DFT results

## an O vacancy with added H and F near the interface of amorphous HfO2 on amorphous In2O3, 0.6 Å into the amorphous In2O3 from interface 1
TASK results
remark: one site in one model; shallow levels aren't counted; its depth differs with its charge
stable defect charge from VBM to CBM of amorphous In2O3: 2 e